compound; case; functional; remark; QCC C_Q for In-115 [MHz]; EFG asymmetry parameter η
amorphous InGaZnO4 (cooled at 3 K/ps); "In atom (bonded to 6 O; 3.47 Å from the defect) at interstitial H (charge -1; as H on metal; nearest metals Zn at 1.6 Å, Zn at 1.7 Å, Ga at 2.7 Å, In at 2.9 Å and In at 3.3 Å)"; r²SCAN; "such values missed their lab check, which had only other elements; a learned potential made the glass; usually not the lowest form at this charge"; -278; 0.27